Formula  Space group  Functional  Result
Sr4Zn6F19  I23  r²SCAN  mean phonon frequency 214 cm-1; Debye temperature of the mean phonon frequency 410 K; widest phonon gap 0 cm-1; zero point energy 39.7 meV/atom; isochoric specific heat at 298 K 0.592 J/(g K)
LiSr3NbO6  R-3c  r²SCAN  mean phonon frequency (Li) 242 cm-1; mean phonon frequency (Sr) 145 cm-1; mean phonon frequency (Nb) 248 cm-1; mean phonon frequency (O) 364 cm-1
MnSe2O5  C2/c  r2SCAN+U  mean phonon frequency (Mn) 180 cm-1; mean phonon frequency (Se) 245 cm-1; mean phonon frequency (O) 405 cm-1
TiCuLa₂S₅  No. 36  r²SCAN  mean phonon frequency (La) 110 cm-1; mean phonon frequency (Cu) 132 cm-1; mean phonon frequency (Ti) 195 cm-1; mean phonon frequency (S) 240 cm-1
rubidium orthophosphate (Rb₃PO₄)  No. 62  r²SCAN  mean phonon frequency (Rb) 88 cm-1; mean phonon frequency (P) 620 cm-1; mean phonon frequency (O) 444 cm-1
lanthanum yttriate (LaYO₃)  No. 73  r²SCAN  mean phonon frequency (La) 143 cm-1; mean phonon frequency (Y) 189 cm-1; mean phonon frequency (O) 361 cm-1
B20 RuGe  No. 198  r²SCAN  mean phonon frequency (Ru) 189 cm-1; mean phonon frequency (Ge) 197 cm-1
CaSnO3  Cmcm  r²SCAN  mean phonon frequency (Ca) 223 cm-1; mean phonon frequency (Sn) 212 cm-1; mean phonon frequency (O) 430 cm-1
RbZn2(BO3)Br2  R32  r²SCAN  mean phonon frequency (Rb) 70 cm-1; mean phonon frequency (Zn) 184 cm-1; mean phonon frequency (B) 901 cm-1; mean phonon frequency (O) 510 cm-1; mean phonon frequency (Br) 86 cm-1
CdCuAgGeSe₄  No. 82  r2SCAN+rVV10  mean phonon frequency (Ag) 78 cm-1; mean phonon frequency (Cu) 123 cm-1; mean phonon frequency (Cd) 92 cm-1; mean phonon frequency (Ge) 192 cm-1; mean phonon frequency (Se) 153 cm-1
Cd₂OSe  No. 122  r²SCAN  mean phonon frequency (Cd) 107 cm-1; mean phonon frequency (O) 382 cm-1; mean phonon frequency (Se) 145 cm-1
GdBaO₂  No. 166  r²SCAN  mean phonon frequency 216 cm-1; Debye temperature of the mean phonon frequency 415 K; widest phonon gap 67 cm-1; zero point energy 40.2 meV/atom; isochoric specific heat at 298 K 0.274 J/(g K)
beta1-NiZn  P4/mmm  r²SCAN  mean phonon frequency (Ni) 185 cm-1; mean phonon frequency (Zn) 182 cm-1
SrBaAs₄  No. 6  r2SCAN+rVV10  mean phonon frequency (Ba) 93 cm-1; mean phonon frequency (Sr) 116 cm-1; mean phonon frequency (As) 139 cm-1
Ba₆TeSe₅  No. 12  r2SCAN+rVV10  mean phonon frequency (Ba) 86 cm-1; mean phonon frequency (Te) 91 cm-1; mean phonon frequency (Se) 107 cm-1
RbSmSe2  R-3m  r2SCAN+rVV10  mean phonon frequency (Rb) 82 cm-1; mean phonon frequency (Sm) 105 cm-1; mean phonon frequency (Se) 129 cm-1
zinc gallium oxide (ZnGa₂O₄)  No. 74  r²SCAN  mean phonon frequency (Zn) 197 cm-1; mean phonon frequency (Ga) 239 cm-1; mean phonon frequency (O) 469 cm-1
InAuSr  No. 62  r²SCAN  mean phonon frequency (Sr) 104 cm-1; mean phonon frequency (Au) 67 cm-1; mean phonon frequency (In) 100 cm-1
SnNaN  No. 186  r2SCAN+rVV10  mean phonon frequency (Na) 185 cm-1; mean phonon frequency (Sn) 147 cm-1; mean phonon frequency (N) 445 cm-1
27R-SiC  R3m  r²SCAN  mean phonon frequency (Si) 469 cm-1; mean phonon frequency (C) 735 cm-1
Hf₅Sc₃N₈  No. 166  r²SCAN  mean phonon frequency (Sc) 270 cm-1; mean phonon frequency (Hf) 146 cm-1; mean phonon frequency (N) 499 cm-1
bowieite (dirhodium trisulfide)  -  r²SCAN  mean phonon frequency (Rh) 194 cm-1; mean phonon frequency (S) 329 cm-1
CaMo6S8  R-3  r²SCAN  mean phonon frequency (Ca) 104 cm-1; mean phonon frequency (Mo) 208 cm-1; mean phonon frequency (S) 265 cm-1
spinel magnesium ferrite  -  r2SCAN+U  mean phonon frequency (Mg) 340 cm-1; mean phonon frequency (Fe) 247 cm-1; mean phonon frequency (O) 441 cm-1